{"formula": "GaScO3", "sg": "Pnma, #62", "case": "-0.75% uniaxial strain along [001]", "xc": "DFT-PBE", "lattice constant a [Å]": 5.375, "lattice constant b [Å]": 7.660, "lattice constant c [Å]": 5.018, "density [g/cm³]": 5.230, "mean distance to the nearest neighbour [Å]": 1.996, "shortest distance from Ga to its first shell of neighbours [Å]": 1.957}
{"formula": "Al5P3AsSb", "sg": "R3m", "xc": "PET-OMAD-S (machine-learned potential)", "shear modulus (Hill average) [GPa]": 34.84, "Young's modulus (Hill average) [GPa]": 89.83, "Poisson's ratio (Hill average)": 0.289, "Vickers hardness (empirical estimate) [GPa]": 5.261, "longitudinal speed of sound in a polycrystal [km/s]": 6.115, "transverse speed of sound in a polycrystal [km/s]": 3.330}
{"formula": "ordered Hf0.5Zr0.5N", "sg": "P-6m2, #187", "case": "-0.5% uniaxial strain along [1-100]", "xc": "optB86b-vdW", "remark": "doubtful", "mean Fermi velocity [10⁵ m/s]": 4.645}
{"formula": "Ga2Re", "sg": "P63/mmc, #194", "xc": "DFT (r2SCAN)", "density of states within about 0.2 eV of the Fermi level [states/eV per atom]": 0.333}
{"formula": "CdCO3", "sg": "R-3c, #167", "case": "on the lattice of MgCO3", "xc": "RPBE", "lowest optical phonon at the zone centre (negative if imaginary) [cm⁻¹]": -127.8}
{"formula": "PtSe2", "case": "two-dimensional structure, -1% biaxial strain in its plane", "xc": "GFN1-xTB (tight binding)", "lowest optical phonon at the zone centre (negative if imaginary) [cm⁻¹]": 144.9}
{"formula": "δ′-Ti2N", "case": "-2.4% biaxial strain in the (001) plane", "xc": "DFT (LDA)", "density of states within about 0.2 eV of the Fermi level [states/eV per atom]": 0.382}
{"formula": "In2NAs", "sg": "R3m, #160", "case": "-0.5% biaxial strain in the (11-20) plane", "xc": "DFT-PBE", "lattice constant c [Å]": 19.91, "density [g/cm³]": 5.966, "mean distance to the nearest neighbour [Å]": 2.316, "shortest distance from In to its first shell of neighbours [Å]": 2.181, "longest distance from In to its first shell of neighbours [Å]": 2.341, "strain normal to the (11-20) plane [%]": 0.444}
{"formula": "La3ScO6", "sg": "R3", "case": "+0.8% biaxial strain in the (0001) plane", "xc": "PET-OMAD-S+D3(BJ) (machine-learned potential)", "energy relative to the unstrained cell [meV/atom]": 1.358, "mean in-plane stress, positive in tension [GPa]": 1.641}
{"formula": "AlGaCu2O4", "sg": "P-3m1, #164", "case": "+3.6% biaxial strain in the (10-10) plane", "xc": "B3LYP", "calculated smallest direct gap [eV]": 4.124}
{"formula": "body-centered cubic Au", "xc": "r²SCAN+D3(BJ)", "remark": "doubtful", "density of states within about 0.2 eV of the Fermi level [states/eV per atom]": 0.266, "mean Fermi velocity [10⁵ m/s]": 15.01}
{"formula": "GeAs2S2Te2", "sg": "I-4m2, #119", "xc": "DFT-PBE", "remark": "doubtful", "density of states within about 0.2 eV of the Fermi level [states/eV per atom]": 0.328}
{"formula": "fluorite ZrO2", "xc": "DFT-PBEsol", "remark": "doubtful", "mean distance to the nearest neighbour [Å]": 2.191, "lattice constant a [Å]": 5.061, "mean distance from the Zr site to its 8 nearest neighbours [Å]": 2.191, "measured": "a = 5.07 Å (fluorite)"}
{"formula": "ordered CdSe0.25Te0.75", "sg": "R3m, #160", "xc": "SevenNet-l3i5 (machine-learned potential)", "volume [Å³ per atom]": 35}
{"formula": "Ga2In2Se3Te", "sg": "Cm, #8", "xc": "PBE+D3(BJ)", "bulk modulus [GPa]": 28}
{"formula": "Mg4CaBaAs4", "sg": "P2/m, #10", "xc": "DFT-PBEsol", "volume [Å³ per atom]": 25}